* monoclinic ordered TiTa0.25Nb0.75C2 (C2/m, no. 12), neutral antisite Ta on the Ti sublattice (Ta_Ti) (site 1 of 2), 48-atom host supercell: PBEsol density of states within about 0.4 eV of the Fermi level 0.309 states/eV per atom